Computed values

[PET-OMAD-S (machine-learned potential)] Ti3NbPdPt (#139): formation energy = -0.5 eV/atom
[DFT (r2SCAN)] Ti3Co2Cu (#123): length of lattice vector a = 3.012 Å, cell length c = 9.064 Å, ρ = 6.563 g cm⁻³, mean nearest-neighbour distance = 2.599 Å, average distance from Cu to its 14 nearest neighbors = 2.803 Å
[DFT (r2SCAN)] Cs2Pb2I2Cl3Br (Amm2), +1.8% shear strain between [100] and [001]: strain energy Es = 0.200 meV per atom, shear stress τ = 0.090 GPa
[mBJ] hafnium germanate (HfGeO4) (#141): conduction-band effective mass = 0.55 m₀
[DFT (PBEsol)] In4NP2Sb (#115) (remark: without LO-TO splitting): highest-frequency Γ mode without LO–TO splitting = 377 cm⁻¹
[DFT (r2SCAN)] strontium hexafluorogermanate (SrGeF6) (#225): lowest zone-centre optic mode frequency (negative when imaginary) = -29.28 cm⁻¹, ε∞ (isotropic average) = 1.792, isotropically averaged refractive index n(λ → ∞) = 1.339, double refraction (ne − no) = 0.000
[DFT (r2SCAN)] LiVTe2 (P63/mmc), +2% biaxial strain in the (0001) plane, other dimensions held: strain energy Es = 7.179 meV per atom, mean in-plane stress (negative in compression) = 2.551 GPa
[PET-OMat-S+D3(BJ) (machine-learned potential)] AuGaTe2 (#1): lowest zone-centre optic mode frequency (negative when imaginary) = 26.33 cm⁻¹